First-principles data

At the WC level, W2C3 (space group Cmcm) shows an electronic density of states near the Fermi level (within about 0.4 eV) of 0.350 states/eV per atom.